We ran r2SCAN on CaMgZnIn (space group F-43m) and found that its first-neighbor distance r(Ca–In) is 3.09 angstrom and its first-neighbor distance r(Mg–Zn) is 3.09 angstrom.